Computed values

LDA run on Mo3Nb2VS12, sheet (remark: doubtful: it includes the strain energy of another functional's geometry) finished: ΔE_mix vs. isostructural 2D MoVS4 and 2D MoNbS4 = 2.318 meV per atom